interstitial O at the Σ7 (21-30) twin boundary in WC-type TaN, solute concentration at the boundary of 1 atom/0.90 nm²
functional: GGA-PBEsol
remark: not checked against measurements
segregation energy of the most favorable segregation site, with respect to an interstitial site in bulk TaN (negative for binding): -4.01 eV